{"formula": "4H-SiC", "case": "interstitial B atom, 4H polytype, charge 0, spin 1/2, about Cs symmetry, nucleus: C with 1 B at 1.39 Å and 2 Si at 1.77 Å, with the most spin", "xc": "HSE06", "remark": "this charge is never the stable one", "carbon-13 contact hyperfine coupling [MHz]": 61.4, "dipolar part of the ¹³C hyperfine interaction, (A∥ − A_iso)/2 [MHz]": 44.4, "Voronoi atomic spin population ρ [electrons]": 0.459, "N_s↑ − N_s↓ in the atom's PAW sphere [electrons]": 0.017, "p-orbital spin population in the atom's PAW sphere [electrons]": 0.246}